Calculated properties

At the r2SCAN meta-GGA level, Y2IrPt3Ge4 in P-4m2 shows a states at Fermi level with spin-orbit coupling of 0.43 per eV per atom.